DFT results

## indium orthoniobate (InNbO₄) [P2/c, monoclinic]
DFT (r2SCAN) results
lattice thermal conductivity in its best direction at 300 K by the Boltzmann equation in r2SCAN: 12.35 W/(m K)

## tin selenide (Sn₆Se₅) [C2/m, monoclinic], (131) surface plane
r2SCAN+rVV10 results
work function: 4.0 eV

## Ruddlesden-Popper Ba₂ZrO₄ [I4/mmm, tetragonal]
r2SCAN+rVV10 results
density: 6.08 g/cm³
energy above competing phases: -8 meV/atom
cohesive energy: 6.57 eV/atom

## barium cadmium germanide (BaCd₄Ge₂) [P4₂/mnm, tetragonal], (201) surface plane
DFT (r2SCAN) results
work function: 3.6 eV